Calculated properties

| Crystal | System | Functional | Remark | Oxygen 1s ionisation energy referred to the adsorbate-free surface's vacuum level after calibration against a single measured line [eV] | O 1s BE shift from the substrate signal [eV] |
|---|---|---|---|---|---|
| dehydrated amorphous SiO₂ surface exposing strained silicon atoms and bearing 1.4 free OH groups per square nanometer | O atom (bonded to C and Hf, and to Si of the surface; O-C 1.43 Å, O-Hf 2.09 Å, O-surface Si 1.85 Å) of intact adsorbed Hf(OMe)4, coverage 0.69 × 10¹⁴ cm⁻² | PBEsol ΔSCF on r²SCAN+rVV10 geometries | its lab check passed, but had no case like this; one small patch, and a learned potential made the glass; the surface is metastable, as it has a lower form; at best metastable, as a reacted form is lower | 538.95 | 0.77 |